At the r2SCAN meta-GGA level, HfTiCuZn in F-43m shows a colour CIELAB (L*) of 71, a colour CIELAB (a*) of 7, a colour CIELAB (b*) of 0.00 and a colour CIELAB (C*) of 7. According to r2SCAN meta-GGA, Au7Ga in No. 225 has a colour CIELAB (L*) of 84, a colour CIELAB (a*) of 3, a colour CIELAB (b*) of 11 and a colour CIELAB (C*) of 12. According to r2SCAN meta-GGA, Al4AuGa3La2 in No. 115 has a colour CIELAB (L*) of 82, a colour CIELAB (a*) of 0.00, a colour CIELAB (b*) of 2 and a colour CIELAB (C*) of 2. At the r2SCAN meta-GGA level, La2Pt3Zn4Ga in P-4m2 shows a colour CIELAB (L*) of 78, a colour CIELAB (a*) of 4, a colour CIELAB (b*) of 8 and a colour CIELAB (C*) of 9. At the r2SCAN meta-GGA level, AgIr2Sc4 in No. 166 shows a colour CIELAB (L*) of 74, a colour CIELAB (a*) of 0.00, a colour CIELAB (b*) of 7 and a colour CIELAB (C*) of 7. At the r2SCAN meta-GGA level, Be2Lu3Si4 in No. 12 shows a colour CIELAB (L*) of 79, a colour CIELAB (a*) of -4, a colour CIELAB (b*) of 2 and a colour CIELAB (C*) of 5. At the r2SCAN meta-GGA level, fluorite-type ScH2 in Fm-3m shows a colour CIELAB (L*) of 66, a colour CIELAB (a*) of -2, a colour CIELAB (b*) of -2 and a colour CIELAB (C*) of 2. At the r2SCAN meta-GGA level, CGaMoTa in No. 187 shows a colour CIELAB (L*) of 76, a colour CIELAB (a*) of -2, a colour CIELAB (b*) of 2 and a colour CIELAB (C*) of 3. According to r2SCAN meta-GGA, NiBe in Pm-3m has a colour CIELAB (L*) of 80, a colour CIELAB (a*) of -1, a colour CIELAB (b*) of 3 and a colour CIELAB (C*) of 3. At the r2SCAN meta-GGA level, Ag9In4 in P-43m shows a colour CIELAB (L*) of 91, a colour CIELAB (a*) of 0.00, a colour CIELAB (b*) of 3 and a colour CIELAB (C*) of 3. At the r2SCAN meta-GGA level, HfNi2B2 in I4/mmm shows a colour CIELAB (L*) of 80, a colour CIELAB (a*) of 1, a colour CIELAB (b*) of 10 and a colour CIELAB (C*) of 10. At the r2SCAN meta-GGA level, Mg4Ag in I4/mmm shows a colour CIELAB (L*) of 95, a colour CIELAB (a*) of 0.00, a colour CIELAB (b*) of -1 and a colour CIELAB (C*) of 1.